HSE06 predicts that Ga2Sn4BiAs [Aem2] (remark: doubtful: it includes the strain energy of another functional's geometry) has an energy relative to the ordered I-4 structure of 12.83 meV atom⁻¹.

SevenNet-0 (machine-learned potential) predicts that MgZnSn2As4 [Fmm2] has an energy relative to the ordered I-4 structure of -2.789 meV atom⁻¹.

HSE06 predicts that orthorhombic Li2ZnGeS4 [Aem2] (remark: doubtful: it includes the strain energy of another functional's geometry) has an energy relative to the ordered I-4 structure of 10.26 meV atom⁻¹.

TM gives Ag2MnGaSe4 [Ama2] (remark: doubtful: it includes the strain energy of another functional's geometry) an energy relative to the ordered I-4 structure of 22.72 meV atom⁻¹.

HSE06 gives monoclinic AgCdSbS4 [C2] (C2 order) an energy relative to the ordered I-4 structure of 196.9 meV atom⁻¹.

r²SCAN predicts that orthorhombic CdHgZn2S4 [Fmm2] has an energy relative to the ordered I-4 structure of 12.27 meV atom⁻¹.

r²SCAN gives BeZnGe2N4 [Aem2] an energy relative to the ordered I-4 structure of 51.96 meV atom⁻¹.

SCAN+rVV10 predicts that orthorhombic Cu2ZnGeTe4 [Ama2] (remark: doubtful: it includes the strain energy of another functional's geometry) has an energy relative to the ordered I-4 structure of 51.55 meV atom⁻¹.

r2SCANh gives orthorhombic MgBeSnPbP4 [Ama2] (remark: doubtful: it includes the strain energy of another functional's geometry) an energy relative to the ordered I-4 structure of 34.26 meV atom⁻¹.

HSE06 predicts that MgAl2Se4 [I-42m] has an energy relative to the ordered I-4 structure of 18.84 meV atom⁻¹.

r2SCAN+D4 gives orthorhombic Ag2SbGaSe4 [Aem2] (remark: doubtful: it includes the strain energy of another functional's geometry) an energy relative to the ordered I-4 structure of 25.41 meV atom⁻¹.

SG4 gives Cd2SnGeP4 [P1] an energy relative to the ordered I-4 structure of 48.26 meV atom⁻¹.